Simulation summary

* tetragonal yttrium oxytelluride (No. 139), under biaxial strain of -1% in the (110) plane: PBEsol lowest optical phonon frequency at Γ (imaginary shown as negative) 72.95 cm-1, average high-frequency dielectric constant 7.240, mean long-wavelength refractive index 2.691
* rhombohedral Mg4Cd3Se5Te2 (No. 160): SevenNet-l3i5 (machine-learned potential) lowest optical phonon frequency at Γ (imaginary shown as negative) 27.39 cm-1
* cubic Cs2KIrO6 (No. 225): r²SCAN lowest optical phonon frequency at Γ (imaginary shown as negative) 67.23 cm-1
* triclinic C2H7N3O2 (No. 2): HSE06+D3(BJ) lowest optical phonon frequency at Γ (imaginary shown as negative) 66.81 cm-1
* orthorhombic Na2MnS2 (No. 72): HSE06 (remark: not the ground state) lowest optical phonon frequency at Γ (imaginary shown as negative) -26.35 cm-1
* cubic YAgCuPb (No. 216): vdW-DF3-opt1 lowest optical phonon frequency at Γ (imaginary shown as negative) 94.04 cm-1
* tetragonal Au5Zn4Si (No. 123): PET-OMat-S (machine-learned potential) lowest optical phonon frequency at Γ (imaginary shown as negative) 25.92 cm-1
* La3Au2 (I4/mmm): PBEsol lowest optical phonon frequency at Γ (imaginary shown as negative) 37.10 cm-1
* tetragonal LaPt2Ga2 (No. 129): PET-OMat-S (machine-learned potential) lowest optical phonon frequency at Γ (imaginary shown as negative) 47.78 cm-1
* rhombohedral VZrCN (No. 160): PBEsol lowest optical phonon frequency at Γ (imaginary shown as negative) 168.0 cm-1
* MgAsF5 (Immm): AM05 lowest optical phonon frequency at Γ (imaginary shown as negative) -216.8 cm-1
* rhombohedral Nb2CSe2 (No. 166), initial space group R-3m: HSE06+D3(BJ) lowest optical phonon frequency at Γ (imaginary shown as negative) 118.2 cm-1
* rhombohedral CH6F6N3As (No. 166), 1.5 GPa: rVV10 lowest optical phonon frequency at Γ (imaginary shown as negative) 64.47 cm-1
* monoclinic MgPdGa (No. 14): PBEsol lowest optical phonon frequency at Γ (imaginary shown as negative) 49.38 cm-1
* rock-salt yttrium nitride, under biaxial strain of -0.8% in the (110) plane: LDA lowest optical phonon frequency at Γ (imaginary shown as negative) 180.7 cm-1
* rhombohedral C5P4 (No. 161): rev-vdW-DF2 lowest optical phonon frequency at Γ (imaginary shown as negative) 35.15 cm-1
* CBr3F (Pnma), at 3 GPa: PET-OMAD-S+D3(BJ) (machine-learned potential) lowest optical phonon frequency at Γ (imaginary shown as negative) 30.50 cm-1
* trigonal NaLiZnTe2 (No. 156): SevenNet-0+D3(BJ) (machine-learned potential) lowest optical phonon frequency at Γ (imaginary shown as negative) 45.53 cm-1
* orthorhombic Au2In (No. 62): PET-OMat-S (machine-learned potential) lowest optical phonon frequency at Γ (imaginary shown as negative) 23.49 cm-1
* cubic La3Hg3Sb4 (No. 220): PET-OMat-S (machine-learned potential) lowest optical phonon frequency at Γ (imaginary shown as negative) 20.94 cm-1
* orthorhombic As2S2Se (No. 71): LDA lowest optical phonon frequency at Γ (imaginary shown as negative) -151.7 cm-1
* triclinic C11H7AuIN (No. 2): r²SCAN+D3(BJ) lowest optical phonon frequency at Γ (imaginary shown as negative) 22.07 cm-1
* cubic MgCr5Se8 (No. 216): PET-OMat-S (machine-learned potential) lowest optical phonon frequency at Γ (imaginary shown as negative) 82.88 cm-1
* tetragonal Pb4Ga4GeS12 (No. 114), under biaxial strain of +2.4% in the (001) plane: HSE06 lowest optical phonon frequency at Γ (imaginary shown as negative) 24.71 cm-1
* TiV5W2 (I4/mmm): PBEsol lowest optical phonon frequency at Γ (imaginary shown as negative) 138.6 cm-1
* LaH2I (R-3m): rev-vdW-DF2 lowest optical phonon frequency at Γ (imaginary shown as negative) 35.97 cm-1
* tetragonal Y4Ag3Zn (No. 123): PET-MAD-S 1.6 (machine-learned potential) lowest optical phonon frequency at Γ (imaginary shown as negative) 50.68 cm-1
* Hf4TiAl3 (Fmmm): SevenNet-l3i5 (machine-learned potential) lowest optical phonon frequency at Γ (imaginary shown as negative) 55.35 cm-1
* tetragonal Ti4AuIn3 (No. 123): PBEsol lowest optical phonon frequency at Γ (imaginary shown as negative) 57.30 cm-1
* rhombohedral WTi2Si2C5 (No. 160): PET-OMAD-S (machine-learned potential) lowest optical phonon frequency at Γ (imaginary shown as negative) 56.84 cm-1
* orthorhombic TiGe (No. 65), using the TiSi cell parameters: r²SCAN lowest optical phonon frequency at Γ (imaginary shown as negative) 122.9 cm-1
* orthorhombic La2Ag2AlInGa4 (No. 25): HSE06 lowest optical phonon frequency at Γ (imaginary shown as negative) 50.66 cm-1